First-principles data

We ran DFT (LDA) on Al3GaTiO8 (space group Cm) (remark: doubtful: it includes the strain energy of another functional's geometry) and found that its enthalpy of mixing ΔH$_{mix}$ from the C2/m end members Ga$_{4}$TiO$_{8}$ and Al$_{4}$TiO$_{8}$ is 8.826 meV atom⁻¹.